{"compound": "Cd₃Hg₂Te₅ (cadmium mercury telluride)", "space_group": "R3m", "method": "DFT (PBE)", "volume [Å³/atom]": 36.5}